Computed values

Q: What does SevenNet-l3i5+D3(BJ) (machine-learned potential) give for CdS5Sr4 (space group I4/mmm)?
A: The shear modulus (Hill average) is 29.25 GPa, the Young's modulus (Hill average) is 74.58 GPa, the elastic constant C11 is 91.97 GPa, the elastic constant C12 is 46.73 GPa, the elastic constant C13 is 25.55 GPa and the elastic constant C33 is 117.2 GPa.